Calculated properties

formula; space group; system; method; shortest Cl–Cl distance [Å]
monoclinic Cl₂Se₁₆Sn₉; C2/m, #12; middle pair; r2SCAN+D3(BJ); 5.468